First-principles data

| crystal | space group | functional | volume [Å³ per atom] |
|---|---|---|---|
| Hg2SeTe | P3m1 | Stillinger-Weber (force field) | 30.8 |